HfSi2 (Cmcm), Hf_i by PBEsol + transition-state theory with r2SCAN vibrations (remark: the same calculation in r2SCAN missed its lab check on diffusion in compounds; its lowest form is Hf on Si's site plus Si interstitial; a lower path may exist) => log10 of the defect's own diffusion coefficient in cm²/s at 300 °C (along b) -35.4
C (Fd-3m), stretched along [210], otherwise unconstrained by r²SCAN => transverse strain (along [001], at 15% tensile strain) -1.1 %, transverse strain (along [001], at 17.5% tensile strain) -1.2 %
diamond cubic Si, Y_Si, N↑ − N↓ equivalent to 1 μB at q = 0 and 0 μB at q = -1 by HISS => mass-weighted displacement ΔQ between the charge states (0/-1) 2.35 amu^½ Å, largest displacement of an atom between the charge states (0/-1) 0.25 Å
the gas-phase dissociative ionization e⁻ + ZrMe(OMe) → ZrMe + OCH3⁺ (rearranged) + 2 e⁻ by PBE0-D3(BJ)//ωB97X-D3(BJ) (remark: not checked against measurements; a ground state's spin is unsure) => thermochemical threshold energy at 0 K 12.30 eV
the sublimation 1/2 Nb2Cl10(s) → NbCl5(g), molecular crystal, space group P21/c, 2 formula units per primitive cell by r2SCAN-D4//rev-vdW-DF2 (remark: the same calculation in rev-vdW-DF2 missed its lab check on differences between like compounds) => static sublimation energy (no vibrations) 71.0 kJ/mol, sublimation enthalpy at 298 K 66.2 kJ/mol
SiI4/NiSi(111) with mixed Ni/Si termination by RPBE//rev-vdW-DF2 (remark: the same calculation in rev-vdW-DF2 missed its lab check; some starts fell apart, so it may be short-lived) => adsorption energy (negative if bound) 0.30 eV, formation energy (against HI(g), SiH4(g) and H2(g)) -2.02 eV
HexSH adsorbed on dried amorphous SiO2, with strained, exposed Si and 1.4 free OH per nm², associative (non-dissociative) adsorption at 0.69 nm⁻² by r2SCAN+rVV10 (remark: one small patch, and a learned potential made the glass; the surface is metastable, as it has a lower form) => deformation energy of the surface 0.82 eV, deformation energy of the adsorbate 0.13 eV, interaction energy of the deformed adsorbate and surface -2.21 eV, nonlocal dispersion term of the adsorption energy -0.53 eV
initially bare wurtzite ZnO(10-10) with 3.0 O/nm² each replaced by 2 Cl, 1.34 nm² slab cell by rev-vdW-DF2//r2SCAN+rVV10 (remark: a rebuilt layer, which a real surface needn't reach) => shift of the vacuum level from the unmodified surface (against the potential deep in the slab) 0.39 eV
polar o-HfO2 co-doped on the cation sublattice with Al (12.5%) and Nb (12.5%), zero stress, one Hf24Al4Nb4O64 SQS supercell, coherent switching path through the t-phase by LDA (remark: the same calculation in r2SCAN+rVV10 missed its lab check; the tetragonal structure is distorted; real films switch at far lower fields) => intrinsic coercive field from the path's steepest slope (forward) 22.3 MV/cm, intrinsic coercive field from the path's steepest slope (backward) 11.4 MV/cm
HfZrO4 (Pc), V_Hf–V_O center, polar orthorhombic phase, Hf and Zr in alternate (001) planes, charge -3, spin 1/2, on the O site with 2 Hf and 1 Zr at a mean 2.11 Å, about C1 symmetry, nucleus: Hf with 6 O at 2.02 to 2.23 Å, 3.54 Å from the atom with the most spin by PBEsol on HSE06 geometries (remark: hardly checked against measurements for such a metal; the isotropic part lacks core polarization) => isotropic ¹⁷⁷Hf hyperfine coupling a 108 MHz, axial ¹⁷⁷Hf hyperfine coupling b (A∥ = a + 2b) 10.2 MHz
amorphous indium-zinc oxide (1:1 In:Zn), In atom (neighbours O at 2.07, 2.16, 2.20, 2.24, 2.24 and 2.49 Å; nearest metal Zn at 2.89 Å; 3.56 Å from the defect) at interstitial H (charge 0; as H on metal; nearest metals Zn at 1.8 Å, Zn at 1.8 Å, In at 3.6 Å, In at 3.6 Å and Zn at 3.6 Å) by r²SCAN (remark: a learned potential made the glass; this method's Ga and In couplings were 30 to 70% too small in two measured radicals; the isotropic part lacks core polarization; this form is never the stable one in HSE06) => isotropic ¹¹⁵In hyperfine coupling -24.2 MHz, principal ¹¹⁵In hyperfine value (smallest in size) -23.9 MHz, principal ¹¹⁵In hyperfine value (middle in size) -24.1 MHz, principal ¹¹⁵In hyperfine value (largest in size) -24.6 MHz
A-type La2O3, Y_La, lowest-energy configuration for each charge state by HSE06 (remark: the supercell may bias an open shell's anisotropy; not checked against measurements) => slope of the formation energy with tensile biaxial strain in the (001) plane (charge +1, Fermi level at the valence band top) 24 meV/%, slope of the formation energy with tensile strain under uniaxial stress along [100] (charge +1, Fermi level at the valence band top, minimum over orientations) 3 meV/%, slope of the formation energy with tensile strain under uniaxial stress along [100] (charge +1, Fermi level at the valence band top, maximum over orientations) 6 meV/%
gas-phase reaction InCl2(NHMe) → InCl2 + NHMe by r2SCAN-D4//PBE0-D3(BJ) (remark: not checked against measurements) => bond dissociation enthalpy at 298 K 228.8 kJ/mol
fluorinated rutile TiO2(110), with 5.2 terminal F and 5.2 bridging F per nm², band of the skeletal bend at Ti bonded to two F and four O (mixed with the symmetric Ti-F stretch of F bonded to two Ti; motion of the slab's own bonds; 3 modes per cell), 1.1 nm² per periodic cell by r2SCAN+rVV10 (remark: one of several forms of this termination; less sure, as it couples to atoms that were held) => share of the named motion in the band 49 %
YSi (Cmcm), 0.2 at.% Y-rich by RPBE + transition-state theory with r2SCAN vibrations (remark: the same calculation in r2SCAN missed its lab check on diffusion in compounds; a lower path may exist) => Arrhenius activation energy at 300 °C of the net-transport (not tracer) diffusivity of Si (along a) 3.22 eV, log10 of the net-transport (not tracer) diffusivity of Si in cm²/s at 100 °C (along a) -45.8, log10 of the net-transport (not tracer) diffusivity of Si in cm²/s at 300 °C (along a) -30.6, log10 of the net-transport (not tracer) diffusivity of Si in cm²/s at 400 °C (along a) -26.4
amorphous MgSiO3, reaction Si-O + HF → Si-F + H-O of one molecule with one Si-O bond, at one 1.61 Å bond picked as typical, with the attacked Si bonded to 4 O, and the leaving O to 2 Si and 1 Mg at angles of 126° and 130° to the bond by PBE0-D3(BJ) on r2SCAN+rVV10 geometries (remark: a learned potential made the glass; the attacked bond doesn't fully break) => calculated gap of the cell at Γ (in the product) 6.59 eV
B1 MgO, Al_Mg–H_i center, lowest-energy configuration for each charge state by r²SCAN (remark: the pair may not be bound; not checked against measurements) => transition level above valence band (+2/0) 3.50 eV, pressure coefficient of the transition level's height above the valence band (+2/0) 11 meV/GPa, pressure coefficient of the transition level's depth below the conduction band (+2/0) 50 meV/GPa
gas-phase reaction GeHF3 → GeF3 + H by a collision-limit estimate on PBE0-D3(BJ) (remark: not checked against measurements) => log10 of an upper bound on the high-pressure rate constant in s⁻¹ (200 °C) -21.0, log10 of an upper bound on the high-pressure rate constant in s⁻¹ (300 °C) -14.4, log10 of an upper bound on the high-pressure rate constant in s⁻¹ (400 °C) -9.7
clean Si(001)-2×1, with its top layer of Sb, neutral Ge atom on Si's site, 2.36 nm² cell by RPBE//r2SCAN+rVV10 (remark: r2SCAN+rVV10 missed its lab check; includes a rearrangement of the surface) => segregation energy from the ninth atomic layer to the third atomic layer (under a dimer row) (negative if favourable) 0.05 eV
In2O3 with an amorphous structure, In atom (bonded to 6 O at 2.12 to 2.44 Å), defect-free, melt-quenched sample 3 by HSE06 on r2SCAN geometries (remark: such values missed their lab check, which had only other elements; a learned potential made the glass) => quadrupole coupling C_Q of ¹¹⁵In 210 MHz
InGaZnO4 with an amorphous structure, Zn atom (bonded to 4 O; 3.68 Å from the defect) at an O vacancy holding two H (charge 0; as two H on metals; the missing O was bonded to 2 Ga and 1 Zn; nearest metals Ga at 1.9 Å, Zn at 2.1 Å, Ga at 2.5 Å, Ga at 3.1 Å and Zn at 3.4 Å) by r²SCAN (remark: not checked against measurements; a learned potential made the glass; with the core hole its sign may differ) => initial-state Zn 1s binding-energy shift (relative to its element's mean in the defect-free film) 0.03 eV, initial-state Zn 1s binding-energy shift (relative to the same atom without the defect) -0.07 eV
bimolecular gas-phase exchange InCl3 + Zn(C2H5)2 → In(C2H5)Cl2 + Zn(C2H5)Cl by PBE0-D3(BJ)//ωB97X-D3(BJ) (remark: not checked against measurements) => reaction enthalpy at 298 K -68.2 kJ/mol
the gas-phase dissociative ionization e⁻ + SiMe2(OH) → SiMe(OH)⁺ + CH3 + 2 e⁻ by PBE0-D3(BJ)//ωB97X-D3(BJ) (remark: not checked against measurements) => thermochemical threshold energy at 0 K 10.37 eV
the reaction Al(CH3)F* → AlF* + CH3* on Al-terminated RuAl(100) by rev-vdW-DF2 (remark: this method puts whole depositions too far uphill) => reaction energy (each species adsorbed separately) 0.41 eV
fluorinated α-Al2O3(0001), with 5.1 terminal F and 5.1 bridging F per nm² by PBEsol ΔSCF on r2SCAN+rVV10 geometries (remark: its lab check passed, but had no case like this; its calibration, in a metal, may not carry over) => core-level Al 2p3/2 binding energy (interior line, about 6 Å deep, from the vacuum level, calibrated to one measured line) 82.32 eV
single Pt atom on S-deficient freestanding monolayer 1T-PtS2, one S atom removed from the top surface, adsorption geometry, approach from the underside by r2SCAN+rVV10 (remark: this method missed its lab check) => height above the sheet's mid-plane -2.26 Å
clean Cu(111), ordered monolayer of the sulfonic acid C18H38O3S (R-SO3H → RSO3* + ½ H2, R = octadecyl), 3.64 × 10¹⁴ molecules/cm², 1 per cell by r2SCAN+rVV10 on rev-vdW-DF2 geometries (remark: not checked against measurements) => reaction energy per molecule (from the uncoated surface and the gas, negative if favourable) -2.69 eV, work function of the uncoated surface 4.95 eV
polar orthorhombic (Pca21) HfO2 with Sr on 3.12% of the cation sites and compensating vacancies on 1.56% of the O sites, clamped to the polar phase's (111) plane at -1% biaxial strain, in its own lowest orientation, one quasi-random Hf31SrO63 cell by HSE06 on r2SCAN+rVV10 geometries (remark: not checked against measurements) => energy relative to the polar Pca21 film 0.0 meV per formula unit
monoclinic ZrO2, N_O–V_O center, lowest-energy configuration for each charge state by DD-r2SCAN (remark: its two charges lie on unlike sites or axes; not checked against measurements) => transition level above valence band (0/-1) 4.88 eV, pressure coefficient of the transition level's height above the valence band (0/-1) 7 meV/GPa, pressure coefficient of the transition level's depth below the conduction band (0/-1) -6 meV/GPa
β-Si3N4(0001) with 6.0 OH/nm² and 6.0 NH/nm², reaction AcOH → OAc* + H* (by O-H scission, opening one of the surface's Si-N bonds; AcOH = acetic acid), in-plane cell area 1.50 nm² by r2SCAN+rVV10 (remark: not checked against measurements; the slab has a lower form) => reaction energy (from the separated reactants to the adsorbed products) 0.67 eV
gaseous AlMe2(PH3), name: dimethyl(phosphine)aluminium by PBE0-D3(BJ)//ωB97X-D3(BJ) (remark: not checked against measurements) => vertical ionization energy 6.08 eV, adiabatic ionization energy 5.32 eV, vertical electron affinity 0.18 eV, adiabatic electron affinity 0.53 eV, anion vertical detachment energy 0.81 eV
amorphous gallium-zinc oxide (1:1 Ga:Zn), O atom (bonded to 1 Ga and 2 Zn; 3.14 Å from the defect) at an O vacancy (charge +2; the missing O was bonded to 2 Ga and 2 Zn; nearest metals Ga at 2.5 Å, Zn at 2.6 Å, Zn at 3.0 Å, Ga at 3.1 Å and Zn at 3.1 Å) by HSE06 on r2SCAN geometries (remark: such values missed their lab check; a learned potential made the glass) => quadrupole coupling C_Q of ¹⁷O 4.06 MHz